DFT results

crystal	space group	case	method	remark	result
Ge4S6SeTe	-	two-dimensional crystal	HSE06 hybrid DFT	-	density of states within about 0.4 eV of the Fermi energy 0.112 states/eV per atom
intermetallic NbPtAu (001) surface	Cmcm, orthorhombic	film thickness 6.9 Å	MS1	doubtful: it includes the strain energy of another functional's geometry	surface energy σ 2.1 J/m^2